First-principles data

Fe5CoNi2 (#35) by PBEsol => ΔE_f 0.03 eV atom⁻¹
B1 rubidium bromide, neutral bromine vacancy defect, periodic cell with 32 atoms by HSE06 (remark: doubtful) => total spin moment m_s of the cell 1 μ_B
AuAgTe4 (#13), neutral silver vacancy defect, periodic cell with 24 atoms by PBEsol => average outward breathing displacement of the defect's nearest neighbours -0.062 angstrom, maximum atomic displacement in the host lattice 0.157 angstrom
Si3C (#156), phosphorus replacing carbon, dopant: P, 25% by PBE => density of states within about 0.4 eV of the Fermi energy 0.174 states/eV per atom